[r²SCAN with HSE06's shift] amorphous Sn68Al18In14 oxide (remark: a learned potential made the glass): real part of the refractive index at 633 nm = 2.024